With r²SCAN, we obtain for CsKAuAs in P21/m (at 2 GPa) a unit-cell parameter a of 6.136 Å, a length of lattice vector b of 6.195 Å, a c lattice constant of 6.793 Å, a mass per unit volume of 5.997 g/cm^3, a mean distance to the closest neighbouring atom of 2.973 Å and an average distance from the As site to its 2 nearest neighbors of 2.496 Å.
With HSE, we obtain for β-tantalum hemihydride a calculated electronic band gap of 0.00 eV.
Calculations on Rb2Li2TeSe in Imma with HSE yield an average distance d_avg from Se to the 4 nearest atoms of 2.664 Å.
Calculations on KLi2AsBr6 in R-3 with r²SCAN yield a hole effective mass mh* harmonically averaged over directions of 2.578 m_e.
With r²SCAN, we obtain for B3 strontium monotelluride a mass per unit volume of 3.453 g/cm^3, a mean distance to the closest neighbouring atom of 3.227 Å, a unit-cell parameter a of 7.453 Å and a minimum pair distance r_min around Sr sites of 3.227 Å. Experimentally, SrTe (rock-salt, Fm-3m) has a density of 4.83 g/cm³.
Calculations on LuScHf2Ge8 in Cm with optB86b-vdW yield a formation energy per atom of -0.58 eV per atom.
With HISS, we obtain for hafnium digermanide in Cmcm (-1.5% biaxial strain in the (001) plane) a density of electronic states g(E) within roughly 0.2 eV on either side of the Fermi level of 0.248 states/eV per atom, an E_strained − E_unstrained of 5.668 meV atom⁻¹ and an average in-plane stress (σxx + σyy)/2 (tensile > 0) of -3.442 GPa.
With WC, we obtain for Zr2InAl in P4/mmm a density of electronic states g(E) within roughly 0.2 eV on either side of the Fermi level of 0.742 states/eV per atom and an average Fermi velocity of 3.946 10⁵ m/s.
Calculations on LaTi2TaO8 in I-4m2 with PET-OMat-S+D3(BJ) (machine-learned potential) yield a bulk modulus of 179 GPa.
With GGA-PBEsol, we obtain for GaAlP2 in C2/m (at 2 GPa) a mean atomic volume of 20.1 Å³/atom.
Calculations on YNiHgSi2 in I-4m2 with LDA (VWN) yield a density of electronic states g(E) within roughly 0.2 eV on either side of the Fermi level of 0.251 states/eV per atom.
With HSE06+D3, we obtain for Cu2SnBr6 in R-3 (at 4 GPa) a lowest optical phonon frequency at Γ (imaginary shown as negative) of 25.13 cm^-1.
With GGA-PBEsol, we obtain for magnesium telluride in P3m1 (remark: without LO-TO splitting) a maximum zone-center phonon frequency (no LO-TO splitting) of 281 cm^-1.
With r²SCAN, we obtain for C2GeSi in P3m1 a mean atomic volume of 12.5 Å³/atom.
Calculations on In2Al2NSb3 in Pmm2 with PET-OMat-S (machine-learned potential) yield a mean atomic volume of 26.4 Å³/atom.
Calculations on AuAl2S3I in Cm with r²SCAN+D3(BJ)-ATM+SOC yield a calculated Eg (direct) of 1.759 eV.
Calculations on Mg3Hf3Ir3In2Ga in Imm2 with PET-OMAD-S (machine-learned potential) yield a G_Hill of 41.77 GPa, a VRH-averaged elastic modulus E of 114.1 GPa, a frequency of the highest optical mode at Γ in the computed cell of 317.3 cm^-1, a ΔH_mix relative to MgHfIrIn (F-43m) and MgHfIrGa (F-43m) of 0.066 meV atom⁻¹, a Poisson's ratio from the Hill-averaged bulk and shear moduli of 0.366 and an isotropic aggregate VP of 4.050 km/s.
Calculations on W2SeS2Te in P1 with r²SCAN+D3(BJ) yield a mass per unit volume of 8.575 g/cm^3, a mean distance to the closest neighbouring atom of 2.475 Å, a unit-cell parameter a of 6.563 Å, a length of lattice vector b of 6.566 Å, a c lattice constant of 6.893 Å and an average distance d_avg from S to the 3 nearest atoms of 2.413 Å.
With vdW-DF3-opt2, we obtain for GaAsS4 in I-4 (at 3 GPa) a mean atomic volume of 20.9 Å³/atom.
With optB88-vdW, we obtain for Ag2ZnPbSe4 in I-42m (at 3 GPa) a density of electronic states g(E) within roughly 0.2 eV on either side of the Fermi level of 0.339 states/eV per atom.
With MS-B86bl, we obtain for Mg4InSn in P4/mmm a formation energy per atom of -0.10 eV per atom.
With GGA-PBEsol, we obtain for VGaFe2 in P4/mmm a bulk modulus of 242 GPa.
Calculations on Sc2S3 in P-3m1 with HSE06+D3(BJ) (remark: doubtful: it includes the strain energy of another functional's geometry) yield a formation energy per atom of -2.22 eV per atom. In experiments on Sc2S3 (Fddd), the formation enthalpy is -1171.5 kJ/mol (298 K).
With mBEEF, we obtain for Pd3In in Pm-3m (-1.6% uniaxial strain along [110]) a density of electronic states g(E) within roughly 0.2 eV on either side of the Fermi level of 0.771 states/eV per atom, an average Fermi velocity of 3.736 10⁵ m/s, an E_strained − E_unstrained of 0.173 meV atom⁻¹ and a uniaxial stress (tension positive) of -1.762 GPa.
With SCAN+rVV10, we obtain for Sb2SnSe5 in P1 (-2.4% biaxial strain in the (001) plane, other dimensions held) an E_strained − E_unstrained of 4.093 meV atom⁻¹ and an average in-plane stress (σxx + σyy)/2 (tensile > 0) of -0.842 GPa.
Calculations on MoPt in Pmma (-2.4% biaxial strain in the (010) plane) with MEAM (force field) yield a lowest optical phonon frequency at Γ (imaginary shown as negative) of 86.42 cm^-1.
Calculations on AlGaSe5 in I-4 with SCAN+rVV10 (remark: doubtful) yield an electron band mass of 0.67 m_e.
With HISS, we obtain for TaGeSi in F222 a density of electronic states g(E) within roughly 0.2 eV on either side of the Fermi level of 0.193 states/eV per atom.
Calculations on BeRu3Ti4 in Im-3m with PET-OMAD-S (machine-learned potential) yield a G_Hill of 85.27 GPa, a VRH-averaged elastic modulus E of 221.2 GPa, a frequency of the highest optical mode at Γ in the computed cell of 434.8 cm^-1, a ΔH_mix relative to BeTi (Pm-3m) and RuTi (Pm-3m) of 55.37 meV atom⁻¹, a Poisson's ratio from the Hill-averaged bulk and shear moduli of 0.297 and an isotropic aggregate VP of 6.258 km/s.
Calculations on YCuSSe in Cmm2 with GW (G0W0@PBEsol) yield a calculated electronic band gap of 1.57 eV.
With HSE, we obtain for K3F2Br in Immm a formation energy per atom of -2.48 eV per atom.
Calculations on RhAuAg4 in Pmmm with PBEsol+DMFT yield a calculated electronic band gap of 0.00 eV.